Calculations on an H atom (neighbours Ga at 1.69 Å (which has 4 O), In at 2.12 Å (4 O), In at 2.34 Å (4 O); nearest O at 2.50 and 2.52 Å) at an O vacancy holding one H (charge +1; as H on metal; the missing O was bonded to 2 In and 1 Ga; nearest metals Ga at 1.7 Å, In at 2.2 Å, In at 2.3 Å, Ga at 3.0 Å and Zn at 3.1 Å) in InGaZnO$_4$ (amorphous, low density, 4.75 g/cm³) with r2SCAN (remark: such values missed their lab check, which had only other elements; a learned potential made the glass) yield a quadrupole coupling C_Q of ²H of 0.055 MHz and a field-gradient asymmetry η of 0.45.

Calculations on the band of the rock of CH3 bonded to N (the highest in wavenumber of 3 such; 3 modes per cell) at the reacting site after the step O-H* + Mo(NMe2)4 → O-Mo(NMe2)3* + HNMe2 on alpha-cristobalite SiO$_2$ (101) surface carrying 4.9 × 10¹⁴ single silanols/cm² (cell area 1.6 nm²) with r2SCAN+rVV10 (remark: such values missed their lab check in r2SCAN+rVV10; the product may have lower forms) yield a harmonic wavenumber (intensity-weighted mean) of 1256 cm-1.

Calculations on the reaction (CH3)2NNH2* → N(CH3)2* + NH2* on Ir(111) precovered with 1.9 (Cp) per nm² (1.61 nm² cell) with rev-vdW-DF2 (remark: the layer has a lower arrangement that the search missed) yield a N-N distance in the transition state (breaking bond) of 1.81 Å, a magnitude of the transition state's imaginary frequency (rigid slab) of 351 cm-1, a net Bader charge on the adsorbate in the transition state of 0.06 e and a zero-point correction to the forward barrier of -0.06 eV.

With ωB97M-V/C-PCM//B3LYP-D4, we obtain for Si–O scission (cluster: Si(CH$_3$)F$_2$-OSiH$_3$, model for: low-k OSG, etchant: aq. OH⁻) (3 additional explicit water molecules, 1 M etchant, associative mechanism) (remark: this method missed its lab check) a Gibbs energy of the reactant complex relative to the separated reactants (25 °C) of 45.4 kJ/mol, a Gibbs energy of the first transition state relative to the separated reactants (Si-O forms and H transfer, 25 °C) of 40.4 kJ/mol, a Gibbs energy of the intermediate relative to the separated reactants (adduct, 25 °C) of -30.8 kJ/mol, a Gibbs energy of the second transition state relative to the separated reactants (Si-O breaks, 25 °C) of 15.5 kJ/mol and a Gibbs energy of the product complex relative to the separated reactants (25 °C) of -18.4 kJ/mol.

With r2SCAN, we obtain for an O atom (bonded to 2 In and 2 Ga; to 2 In and 1 Ga without the defect; 2.81 Å from the defect) at an O vacancy with one H 2.5 Å away (charge -1; as H on metal; the missing O was bonded to 2 Ga and 1 Zn; the metals nearest to the vacant site are Ga at 1.4 Å, Zn at 1.6 Å, Ga at 2.9 Å, Ga at 3.4 Å and Zn at 3.4 Å) in amorphous In-Ga-Zn oxide (In:Ga:Zn = 2:3:1) (remark: not checked against measurements; a learned potential made the glass; metals trap two of the electrons, and in HSE06 such forms are almost never as stable as charge +1; without the cell's charged background, about 0.2 eV higher per unit of positive charge; with the core hole its sign may differ) an initial-state O 1s binding-energy shift (relative to its element's mean in the defect-free film) of -0.03 eV and an initial-state O 1s binding-energy shift (relative to the same atom without the defect) of 0.15 eV.

With HSE06, we obtain for the $\mathrm{As_{i}}$ defect in zircon-type ZrSiO$_4$ (remark: a lower state may be missing; the host's gap may be too narrow; the guest may have taken a host atom's site; this method missed its lab check) a transition level above valence band (+3/+1) of 3.81 eV and a transition level below conduction band (+3/+1) of 2.65 eV.

With HSE06, we obtain for $\mathrm{Y_{Zr}}$–$\mathrm{H_{i}}$ in ordered Hf$_{0.5}$Zr$_{0.5}$O$_2$ in Pc (polar orthorhombic phase, Hf and Zr in alternate (001) planes, charge +1, spin 1/2, about C1 symmetry, nucleus: Hf with 7 O at 2.05 to 2.22 Å, 2.15 Å from the atom with the most spin) (remark: a lower, rearranged state exists; the isotropic part lacks core polarization) a principal ¹⁷⁷Hf hyperfine value (smallest in size) of -20.7 MHz, a principal ¹⁷⁷Hf hyperfine value (middle in size) of -22.2 MHz and a principal ¹⁷⁷Hf hyperfine value (largest in size) of -23.5 MHz.

Calculations on the reaction SiH$_4$* → SiH$_3$* + H* on Si-terminated tetragonal MoSi$_2$(112) precovered with 9.7 CO per nm² (surface cell area 1.24 nm²) with RPBE//rev-vdW-DF2 (remark: the layer has a lower arrangement that the search missed; the surface itself rearranges; may include a further rebuilding of the surface; the top lies below the separated reactants or products) yield an energy of the transition state relative to the gas-phase reactant of 1.69 eV.

With PBEsol, we obtain for diffusion of the pair of substitutional B and a vacancy on Si sites in bulk tetragonal WSi2 (remark: the same calculation in r2SCAN missed its lab check) a migration barrier of 0.69 eV.

Calculations on a C atom (in C6H19AlN3; bonded to 3 H and N; C-N 1.45 Å; one of 4 alike) of reacted Al(NMe2)3 (turned into C6H19AlN3 (with H from the slab, on O)) on Si(100)-2×1 surface saturated with H–Si–Si–OH dimers, all oriented the same way within a row (adsorbed at an areal density of 0.85/nm²) with r2SCAN ΔSCF on r2SCAN+rVV10 geometries (remark: its lab check passed, but had no case like this; the surface is metastable, as it has a lower form; other products may be lower) yield a core-level C 1s binding energy (from the vacuum level of the adsorbate-free surface, calibrated to one measured line) of 290.24 eV.

With r2SCAN ΔSCF on r2SCAN+rVV10 geometries, we obtain for a C atom (in C4H13N2Si; bonded to 3 H and N; one of 4 alike) of the adsorbed product of the step O-H* + SiH(NMe2)3 → O-SiH(NMe2)2* + HNMe2 on (111) facet of In$_2$O$_3$ in the bixbyite structure, hydroxylated to 3.4 bridging OH per nm² (adsorbed at an areal density of 0.56/nm²) (remark: not checked against measurements; the product may have lower forms) a core-level C 1s binding-energy shift (relative to C bonded to 3 H and N in gaseous SiH(NMe2)3) of -0.99 eV, an initial-state part of the C 1s shift (relative to C bonded to 3 H and N in gaseous SiH(NMe2)3) of 0.19 eV and a final-state (screening) part of the C 1s shift (relative to C bonded to 3 H and N in gaseous SiH(NMe2)3) of -1.18 eV.

Calculations on the aqueous cleavage of the Ge-H bond of GeH2(GeH3)-H (a cluster model of germanium) by acid hydrolysis with H3O⁺ (3 further explicit waters, etchant at 1 mol/L, direct path with no adduct) with r2SCAN-D4/SMD//B3LYP-D4 (remark: this method missed its lab check) yield a Gibbs energy of the reactant complex relative to the separated reactants (25 °C) of 30.3 kJ/mol, a Gibbs energy of the transition state relative to the separated reactants (Ge-O forms, Ge-H breaks and 2 H transfers, 25 °C) of 132.7 kJ/mol and a Gibbs energy of the product complex relative to the separated reactants (25 °C) of 28.4 kJ/mol.

Calculations on an V monomer at a step with a close-packed edge row on V(110) with PBEsol (remark: the same calculation in r2SCAN+rVV10 missed its lab check on barriers; functionals disagree on its spin) yield a hopping barrier on the upper terrace of 0.108 eV, a hopping barrier along the step's foot of 0.191 eV, a barrier for descending the step by a hop, from its upper edge of 1.233 eV, a Ehrlich-Schwoebel barrier by a hop (descent saddle less terrace saddle) of 1.078 eV, a barrier for descending the step by exchange, from its upper edge of 0.224 eV and a Ehrlich-Schwoebel barrier by exchange (descent saddle less terrace saddle) of 0.070 eV.

Calculations on an O atom (neighbours Ga at 1.87 Å (which has 5 O), Ga at 1.92 Å (3 O), Zn at 1.93 Å (4 O); 3.07 Å from the defect) at an O vacancy (charge 0; the missing O was bonded to 3 Ga; nearest metals Ga at 1.6 Å, Ga at 1.7 Å, Ga at 2.4 Å, Ga at 2.8 Å and Zn at 3.1 Å) in amorphous Ga-Zn oxide (Ga:Zn = 2:1) (1 eV broadening, energy scale calibrated to ZnO's measured peak) with LAK with a full core hole on r2SCAN geometries (remark: such values missed their lab check; a learned potential made the glass; includes a lasting rearrangement of the glass) yield an onset of the O K-edge absorption (where the cross-section reaches 0.25 Mb) of 531.89 eV, a centroid of the O K-edge absorption (over 528 to 548 eV) of 538.75 eV, a peak energy of the O K-edge absorption (1st of 3 peaks) of 534.2 eV, a peak energy of the O K-edge absorption (2nd of 3 peaks) of 537.5 eV and a peak energy of the O K-edge absorption (3rd of 3 peaks) of 540.7 eV.

With HSE06, we obtain for $\mathrm{Be_{Ga}}$–$\mathrm{Si_{Ga}}$ in β-gallium(III) oxide (charge +1, spin 1/2, on the Ga site with 4 O at a mean 1.84 Å and the Ga site with 4 O at a mean 1.84 Å, about Cs symmetry, nucleus: Be with 3 O at 1.60 to 1.64 Å, part of the defect, 2.04 Å from the atom with the most spin) an isotropic ⁹Be hyperfine coupling a of 1.74 MHz, an axial ⁹Be hyperfine coupling b (A∥ = a + 2b) of -0.93 MHz, a quadrupole coupling eQVzz/h of ⁹Be of 1.49 MHz, a field-gradient asymmetry η of 0.02, a net spin on the atom (in its Voronoi cell) of -0.006 electrons and a net s spin on the atom (in its PAW sphere) of -0.001 electrons.

With transition-state theory on HSE06-D3(BJ)//r2SCAN+rVV10, we obtain for the etch step (*N)2(*NH)SiF + HF(g) + HF(g) → (*N)(*NH)SiF2 + *NH + HF(g) (HF breaking the Si-N back bond (to *N), with a second HF as the proton's relay) on β-Si$_3$N$_4$(0001) with a mixed termination of 6.0 OH nm⁻² and 6.0 NH nm⁻² (1.50 nm² surface cell) (remark: r2SCAN+rVV10 missed its lab check on barriers; the surface is metastable, as it has a lower form) a log10 of the rate constant of crossing the barrier in s⁻¹ (from the adsorbed state, 25 °C) of -10.7, a log10 of the rate constant of crossing the barrier in s⁻¹ (from the adsorbed state, 250 °C) of -1.0 and a log10 of the rate constant of crossing the barrier in s⁻¹ (from the adsorbed state, 600 °C) of 4.0.